First-principles data

methylated amorphous SiO2 (a model of SiOCH), with 2.8 Si-CH3 and 1.4 OH per nm², bis(cyclopentadienyl)dihydridomolybdenum adsorbed, 1.45 nm² cell by r²SCAN+rVV10 (remark: not checked against measurements; one patch of a glass that a learned potential made; the slab may have a lower form) => adsorption energy for molecular (undissociated) adsorption, negative if favourable -0.89 eV
bare Ru(0001), tetraisopropoxohafnium adsorbed, 1.57 nm² cell by optB88-vdW//r²SCAN+rVV10 (remark: not checked against measurements) => adsorption energy for molecular (undissociated) adsorption, negative if favourable -2.90 eV